Within r2SCAN, intermetallic MgIrGa (space group Pnma, No. 62) is found to have a signed distance to the hull of all other phases (positive above) of 20 meV per atom.
ThAgPO (space group P4/nmm, No. 129) was studied in r2SCAN, where its E_f equals -2.07 eV/atom.
Within r2SCAN+rVV10, GdBiI₆ (gadolinium bismuth iodide) (space group R3̄, No. 148) is found to have a volume per atom of 46.0 Å^3/atom.
Ba3CaSe4 (space group P3m1) was studied in r2SCAN, where its net magnetic moment μ equals 0.00 μ_B/atom.
PNH₃Cl₃ (space group P1, No. 1) (no spin) was studied in r2SCAN+D4, where its E_f equals -0.65 eV/atom.
Within HSE06 with spin-orbit coupling, pyrite-type CdS₂ is found to have a theoretical band-gap energy of 2.21 eV.
C₇H₁₂N₂Cl₂ (space group Cmcm, No. 63) was studied in r2SCAN+D4, where its E_f equals -0.17 eV/atom.
Within HSE06, GaAsO₃ (space group P3̄1c, No. 163) is found to have a theoretical E_g^dir of 5.04 eV.
ordered Zr₀.₅Ti₀.₅Co₂ (space group R3̄m, No. 166) was studied in PBE, where its theoretical band-gap energy equals 0.00 eV.
AgCrF₄ (silver chromium fluoride) (space group Fdd2, No. 43) was studied in r2SCAN+U, where its volume per atom equals 12.8 Å^3/atom.
Within PBE, TiTaGaC (titanium tantalum gallium carbide) (space group Pnma, No. 62) is found to have an E_f of -0.69 eV/atom.
hexagonal ZrO (space group P-62m) was studied in PBE, where its calculated density equals 6.84 g/cm^3, its signed distance to the hull of all other phases (positive above) equals -37 meV per atom, its cohesive energy per atom equals 7.31 eV/atom and its electronic density of states at the Fermi level N(E_F) equals 0.04 per eV per atom.